formula & symmetry & case & method & remark & result & expt. \\
\hline
Ti3Ta2NbRu6 & I4/mmm & - & r2SCAN & - & electronic DOS in a window of about ±0.4 eV centered on the Fermi energy 1.037 states/eV per atom & - \\
Na2CdSnCl6 & R3 & I_Cl center (site 1 of 2), 1 in 24 & LDA & doubtful: it includes the strain energy of another functional's geometry & ΔE_sub 0.83 eV & - \\
Ba8Ca & I4/mmm & - & r2SCAN+rVV10 & - & electronic DOS in a window of about ±0.2 eV centered on the Fermi energy 1.458 states/eV per atom & - \\
Mg6TeSe5 & C2/m & - & HSE06 & - & average bond length from Se to its 6 closest atoms 2.756 angstrom; average bond length from Te to its 6 closest atoms 2.876 angstrom & - \\
HfPdIn & P-62m & - & PBEsol & - & frequency of the lowest Γ-point optical mode (negative values denote imaginary frequencies) 78.16 cm^-1 & - \\
TiV5CrMo & Immm & - & LDA & - & electronic DOS in a window of about ±0.4 eV centered on the Fermi energy 1.480 states/eV per atom & - \\
RbMgRhCl6 & P312 & - & r2SCAN+D3(BJ)-ATM+SOC & doubtful & effective mass of electrons 6.02 m_0 & - \\
CuBi & Pmma & nanosheet, 1 layer & rVV10 & - & calculated energy band gap 0.00 eV & bulk CuBi (phase not stated): band gap 0 eV (a metal, no gap) \\